First-principles data

## alpha-PbO2-type stannic oxide
r²SCAN+rVV10 results
total magnetic moment per atom: 0.00 Bohr magnetons per atom